Computed values

* Sn3ICl5, sheet: RPBE harmonic mean of the directional hole effective masses 1.923 m₀
* AgSbTi$_{2}$O$_{6}$ (space group R3, no. 146): DFT-PBE harmonic mean of the directional hole effective masses 1.542 m₀
* LaZnPO (space group P4/nmm): DFT (r2SCAN) harmonic mean of the directional hole effective masses 0.439 m₀
* GeSb2Se2Te2, sheet: TPSS harmonic mean of the directional hole effective masses 0.404 m₀
* MgZnGe$_{2}$O$_{4}$ (space group Cm, no. 8): DFT-PBE harmonic mean of the directional hole effective masses 0.804 m₀
* ZrWO$_{5}$ (space group Pmn2$_{1}$, no. 31), +1.2% (010) biaxial strain: DFT-PBEsol harmonic mean of the directional hole effective masses 2.655 m₀, strain energy 4.323 meV atom⁻¹, ⟨σ$_{∥}$⟩ (tension positive) 4.191 GPa
* LaHfNO$_{2}$ (space group Pmma, no. 51): DFT-PBEsol harmonic mean of the directional hole effective masses 0.580 m₀
* In2O3 (space group R-3), +3.6% shear strain between [0001] and [11-20]: DFT-PBEsol (remark: doubtful) harmonic mean of the directional hole effective masses 1.879 m₀
* Cu$_{2}$InGaO$_{4}$ (space group P$\bar{3}$m1, no. 164), P = 3 GPa: PW91 (remark: doubtful) harmonic mean of the directional hole effective masses 2.957 m₀
* Lu$_{2}$YSc$_{3}$O$_{9}$ (space group P3m1, no. 156), +3% (0001) biaxial strain: DFT-PBEsol harmonic mean of the directional hole effective masses 0.959 m₀, strain energy 17.96 meV atom⁻¹, ⟨σ$_{∥}$⟩ (tension positive) 7.961 GPa
* InAl$_{2}$As$_{3}$ (space group P3m1, no. 156): PBE+D3 harmonic mean of the directional hole effective masses 0.159 m₀
* corundum-type Cr$_{2}$O$_{3}$: DFT-PBE (remark: doubtful) harmonic mean of the directional hole effective masses 2.882 m₀
* t-ZrO$_{2}$: PBEsol+U (remark: doubtful) harmonic mean of the directional hole effective masses 1.546 m₀
* In2GaAlO6 (space group Cm), -3.6% biaxial strain in the (100) plane: mBJ harmonic mean of the directional hole effective masses 1.778 m₀
* In$_{3}$Ga$_{2}$Al$_{2}$P$_{7}$ (space group R3m, no. 160), -1.2% (10$\bar{1}$0) biaxial strain: DFT (LDA) harmonic mean of the directional hole effective masses 0.236 m₀, strain energy 3.198 meV atom⁻¹, ⟨σ$_{∥}$⟩ (tension positive) -1.922 GPa
* CdZn$_{3}$S$_{3}$Se (space group Pm, no. 6): GLLB-SC harmonic mean of the directional hole effective masses 0.459 m₀
* LiBiO$_{3}$ (space group R$\bar{3}$c, no. 167): DFT (LDA) (remark: doubtful) harmonic mean of the directional hole effective masses 2.521 m₀
* Sc$_{2}$LuAlO$_{6}$ (space group P$\bar{6}$m2, no. 187), P = 6 GPa: LAK harmonic mean of the directional hole effective masses 1.316 m₀
* Ge$_{3}$Si$_{3}$N$_{8}$ (space group Cc, no. 9), +3% biaxial (010) strain at constant perpendicular cell length: DFT-PBE (remark: doubtful) harmonic mean of the directional hole effective masses 1.619 m₀
* Cd$_{3}$Mg$_{4}$O$_{7}$ (space group Imm2, no. 44), ε_[010] = -0.5%, uniaxial: DFT (r2SCAN) harmonic mean of the directional hole effective masses 1.493 m₀, strain energy 0.124 meV atom⁻¹, uniaxial stress (tension positive) -0.506 GPa
* sulvanite-type Cu3TaS4 (space group P-43m): rSCAN harmonic mean of the directional hole effective masses 0.816 m₀
* ZrSiC$_{2}$ (space group P3m1, no. 156), +1.6% (0001) biaxial strain: DFT-PBEsol harmonic mean of the directional hole effective masses 1.138 m₀, strain energy 6.683 meV atom⁻¹, ⟨σ$_{∥}$⟩ (tension positive) 4.956 GPa
* alpha-MgSO$_{4}$, ε_[010] = -2.25%, uniaxial: SCAN harmonic mean of the directional hole effective masses 2.051 m₀
* PbMgSeTe (space group P3m1, no. 156), P = 4.5 GPa: revTPSS harmonic mean of the directional hole effective masses 0.416 m₀